First-principles data

Q: What does DFT (PBE) give for rhombohedral MgAlInO4 (R3m, #160) (+3% shear deformation between [11-20] and [0001])?
A: The energy relative to the unstrained cell is 2.268 meV/atom and the shear stress is 2.094 GPa.

Q: What does SCAN give for rhombohedral ordered In0.2Ga0.8P (R3m, #160) (at 1 GPa)?
A: The hole mass (harmonic mean over directions) is 0.282 m_e.

Task: estimate the DFT (PBE) result for CaCl2 (R-3m).
Answer: mean electron effective mass 0.93 m_e

Q: What does DFT (PBEsol) give for Y3Sc2InN6 (Cm) (+3% shear strain between [100] and [010]) (remark: doubtful)?
A: The mean electron effective mass is 0.34 m_e.

Task: estimate the PBE+D3(BJ) result for V2SSe2Te (P3m1).
Answer: volume 19.7 Å³/atom

Q: What does DFT (PBEsol) give for cubic WMnSrBaO6 (F-43m, #216) (at 12 GPa) (remark: doubtful: the run may have ended in a false, metastable or unconverged electronic or spin state)?
A: The volume is 11.7 Å³/atom.

Task: estimate the DFT (PBEsol) result for a 2D form of ZrHfS2Se2 (isotropic in-plane strain of +1%).
Answer: calculated smallest direct gap 0.774 eV

Task: estimate the DFT (r2SCAN) result for TiO2-II (+1% [001] uniaxial strain, lateral dimensions fixed).
Answer: lowest optical phonon at the zone centre (negative if imaginary) 139.7 cm⁻¹

Q: What does MACE-MPA-0 (machine-learned potential) give for orthorhombic CrZnTe2 (Pmmm, #47) (remark: not the ground state)?
A: The elastic Debye temperature is 240.6 K.

Task: estimate the DFT (r2SCAN) result for BaSrZr2O6 (Cmcm) (-0.8% biaxial strain in the (001) plane) (remark: doubtful).
Answer: hole mass (harmonic mean over directions) 2.108 m_e

Q: What does DFT (r2SCAN) give for tetragonal TiHfPb2O6 (I4mm, #107)?
A: The volume is 13.4 Å³/atom.

Q: What does DFT (PBE) give for orthorhombic ordered Ti1.5Hf1.5N4 (Imm2, #44)?
A: The density is 7.658 g/cm³, the mean distance to the nearest neighbour is 2.001 Å, the lattice constant a is 6.126 Å, the lattice constant b is 6.336 Å, the lattice constant c is 8.839 Å and the mean distance from the Ti site to its first shell of neighbours is 2.080 Å.

Q: What does DFT (PBEsol) give for Al4As3Sb (Cm) (+1% biaxial strain in the (010) plane)?
A: The calculated band gap is 0.77 eV.

Q: What does DFT (PBE) give for tetragonal PdFe4 (I4/mmm, #139)?
A: The net magnetic moment is 2.22 μB/atom.

Q: What does DFT (PBEsol) give for trigonal InZr2Se3 (P-3m1, #164)?
A: The calculated band gap is 0.00 eV.

Q: What does PET-OMAD-S (machine-learned potential) give for Pt4GeSi3 (Pm) (-2% uniaxial strain along [100])?
A: The volume is 15.1 Å³/atom.